Simulation summary

[r2SCAN] monoclinic HfO2 (P2_1/c, #14), Cu-on-Hf substitution (Cu_Hf), lowest-energy structure taken separately for each charge (remark: the spin is unsure; the supercell may bias an open shell's anisotropy; not checked against measurements): dE_f/dε_∥ ((001) biaxial strain, tension positive, charge state -1, EF = E_VBM) = 68 meV/%, ∂E_form/∂ε for [100] uniaxial loading with free lateral relaxation, tensile strain positive, charge -1, Fermi energy at the VBM = -31 meV/%
[r2SCAN] InGaZnO4 (P2/m, #10), Mn-on-Ga substitution (Mn_Ga), ordered cation sublattice, most stable configuration taken separately for each charge state (remark: the supercell may bias an open shell's anisotropy; not checked against measurements): dE_f/dε_∥ ((001) biaxial strain, tension positive, charge state -1, EF = E_VBM) = -109 meV/%, ∂E_form/∂ε for [100] uniaxial loading with free lateral relaxation, tensile strain positive, charge -1, Fermi energy at the VBM = -11 meV/%
[HSE06] beta-Si3N4 (P6_3/m, #176), Al-on-Si substitution (Al_Si), lowest-energy structure taken separately for each charge (remark: the supercell may bias an open shell's anisotropy; not checked against measurements): slope of the defect formation energy versus biaxial strain in the (001) plane (tensile positive) for charge state 0 = -173 meV/%, dE_f/dε for uniaxial stress ∥ [100] (ε > 0 in tension, q = 0, min. over orientations) = -66 meV/%, maximum ∂E_form/∂ε over orientations, uniaxial tension along [100] with lateral relaxation, charge state 0 = -28 meV/%
[DD-r2SCAN] theta-Al2O3, F–vacancy complex (F_O–V_O), lowest-energy structure taken separately for each charge (remark: the supercell may bias an open shell's anisotropy; not checked against measurements): slope of the defect formation energy versus biaxial strain in the (001) plane (tensile positive) for charge state 0 = 49 meV/%, strain coefficient of the formation energy for uniaxial stress along [100], tension positive, charge state q = 0 = -14 meV/%
[HSE06] β-Ga2O3, Ge–vacancy complex (Ge_Ga–V_Ga), lowest-energy structure taken separately for each charge (remark: the supercell may bias an open shell's anisotropy; not checked against measurements): slope of the defect formation energy versus biaxial strain in the (001) plane (tensile positive) for charge state 0 = 243 meV/%, strain coefficient of the formation energy for uniaxial stress along [100], tension positive, charge state q = 0 = 6 meV/%
[HSEsol] periclase (MgO), Co-on-Mg substitution (Co_Mg), lowest-energy structure taken separately for each charge (remark: the supercell may bias an open shell's anisotropy; not checked against measurements): dE_f/dε_∥ ((001) biaxial strain, tension positive, charge state -1, EF = E_VBM) = -44 meV/%, ∂E_form/∂ε for [110] uniaxial loading with free lateral relaxation, tensile strain positive, charge -1, Fermi energy at the VBM = -21 meV/%
[HSE06] hexagonal GeO2, F–vacancy complex (F_O–V_Ge), lowest-energy structure taken separately for each charge (remark: the supercell may bias an open shell's anisotropy; not checked against measurements): slope of the defect formation energy versus biaxial strain in the (001) plane (tensile positive) for charge state 0 = 79 meV/%, dE_f/dε for uniaxial stress ∥ [100] (ε > 0 in tension, q = 0, min. over orientations) = -19 meV/%, maximum ∂E_form/∂ε over orientations, uniaxial tension along [100] with lateral relaxation, charge state 0 = 124 meV/%
[DD-r2SCAN] alpha-quartz SiO2 (P3221), Os on Si's site, in its lowest form at each charge (remark: the supercell may bias an open shell's anisotropy; not checked against measurements): dE_f/dε_∥ ((001) biaxial strain, tension positive, charge state +1, EF = E_VBM) = 19 meV/%, lowest slope of formation energy vs. tensile strain among defect orientations, uniaxial stress along [100], charge +1, Fermi level at the valence band maximum = -3 meV/%, upper limit over orientations of the formation energy vs. tensile strain slope, uniaxial stress along [100], charge +1, Fermi energy at the valence band edge = 13 meV/%